Calculated properties

When a (11-20)-oriented Ag3Cu surface (No. 187) (4.2 Å film) is calculated with DFT (LDA) (remark: doubtful: it includes the strain energy of another functional's geometry), the surface energy per unit area is 1.39 J m-2.

We ran DFT-HSE06 on a neutral aluminum-site vacancy (VAl) (site 1 of 8) in TiW2MoAl12 (No. 25) (32-atom cell) and found that its density of states within about 0.4 eV of the Fermi energy is 0.114 states/eV per atom.

When a (1 0 0)-oriented TiPSe surface (No. 71) (10.0 Å film) is calculated with DFT-HSE06, the work function Φ is 4.92 eV.

We ran DFT-r2SCAN on Pd substituting for Pt in TaMoRu3Pt3 (P-6m2) (1 in 9) and found that its a-axis lattice constant is 5.545 Å, its c lattice constant is 4.415 Å, its average distance from the dopant site to its 12 nearest neighbors is 2.750 Å and its change in cell volume per atom is -0.115 %.

When a (3 1 1)-oriented L12 Au3Cu surface (4.8 Å film) is calculated with DFT-PBEsol, the density of states within about 0.2 eV of the Fermi energy is 0.290 states/eV per atom.

When a (0 0 1)-oriented Fe3Co2Pt4 surface (No. 12) (15.0 Å film) is calculated with BLYP, the density of states within about 0.2 eV of the Fermi energy is 0.805 states/eV per atom, the spin polarisation near the Fermi level is -47.02 % and the largest local spin magnetic moment μ_spin is 3.172 μ_B.

We ran DFT-r2SCAN on MnFe2Ni (P-6m2) (remark: doubtful) and found that its lowest zone-center optical phonon frequency (negative if imaginary) is -89.24 1/cm.

Measurements on Au2Al (phase not stated) find a formation enthalpy of -25 kcal/mol (298 K). We ran BEEF-vdW on Au2Al (No. 36) (remark: doubtful: it includes the strain energy of another functional's geometry) and found that its ΔEf is -0.23 eV per atom.

When a (1 0 0)-oriented ScBiO3 surface (No. 62) (8.8 Å film) is calculated with DFT (LDA), the computed energy band gap is 2.12 eV.

We ran DFT-r2SCAN on a (1 0 1)-oriented PdNiSn4 surface (No. 123) (11.0 Å film) and found that its density of states within about 0.2 eV of the Fermi energy is 0.476 states/eV per atom.

When GaAlTe3 (No. 9) is calculated with LAK, the harmonic average of the effective mass of holes over crystal directions is 0.376 m_e.

When a substitutional manganese impurity at the iron site (MnFe) in quadruple perovskite YFe4Cu3O12 (No. 204) (1 in 8) is calculated with DFT-PBEsol, the density of states within about 0.4 eV of the Fermi energy is 0.590 states/eV per atom, the spin polarisation near the Fermi level is -33.07 %, the M_tot per cell is 11.33 μ_B and the largest local spin magnetic moment μ_spin is 2.188 μ_B.

When Hf2TaIr (No. 123) is calculated with DFT-PBEsol, the ΔEf is -0.44 eV per atom.

We ran DFT-PBEsol on neutral interstitial carbon (C_i) in Sc8CS4 (No. 166) (26-atom cell) and found that its density of states within about 0.4 eV of the Fermi energy is 0.493 states/eV per atom.

When a substitutional antimony impurity at the germanium site (SbGe) in germania (No. 82) (1 in 12) is calculated with MS2, the M_tot per cell is 1 μ_B and the largest local spin magnetic moment μ_spin is 0.222 μ_B.

We ran r2SCAN+rVV10 on As substituting for Se (next to 1 Mo and 2 Ti) in a sheet of TiMoSe4 (12.5% As) (remark: doubtful) and found that its work function Φ is 5.62 eV.